First-principles data

* SnNb2O6 in C2/c, -3% biaxial strain in the (001) plane: r²SCAN+D3(BJ)-ATM mean clamped-ion dielectric constant 6.379, orientationally averaged refractive index in the long-wavelength limit 2.526
* ScAgW2O8 in I-4m2, at 7.5 GPa: DFT-LDA (remark: doubtful) mean clamped-ion dielectric constant 4.820, orientationally averaged refractive index in the long-wavelength limit 2.195
* Ba2CaZnO4 in Cmmm: DFT (PBEsol) mean clamped-ion dielectric constant 4.728, orientationally averaged refractive index in the long-wavelength limit 2.174
* Hg2SSe3Si in P1, no. 1: DFT (PBEsol) (remark: doubtful) mean clamped-ion dielectric constant 9.546, orientationally averaged refractive index in the long-wavelength limit 3.090
* Ca6SSe4Te in C2/m, no. 12: SOGGA11 mean clamped-ion dielectric constant 5.733, orientationally averaged refractive index in the long-wavelength limit 2.394
* Ga2SeS2 in Imm2: r2SCAN meta-GGA (remark: doubtful) mean clamped-ion dielectric constant 5.911, orientationally averaged refractive index in the long-wavelength limit 2.431
* Rb2PbAs2 in Ibam: DFT (PBEsol) (remark: doubtful) mean clamped-ion dielectric constant 8.335, orientationally averaged refractive index in the long-wavelength limit 2.887
* Bi3Rb3SSe3Te2 in Cm, no. 8: r2SCAN meta-GGA mean clamped-ion dielectric constant 8.465, orientationally averaged refractive index in the long-wavelength limit 2.909